r2SCAN on HSE06 geometries predicts that the P-Mg pair (P_Si–Mg_Si) in 4H-CSi (4H polytype, charge 0, spin 1/2, on the quasi-cubic site of Si and the quasi-cubic site of Si, about C1 symmetry, nucleus: C with 4 Si at 1.88 to 1.90 Å, 2.87 Å from the atom with the most spin) (remark: in a test radical the isotropic part was over 25% off the all-electron value) has an A_iso(¹³C) of 18.2 MHz and a ¹³C anisotropic hyperfine parameter b (A∥ = a + 2b) of 6.53 MHz.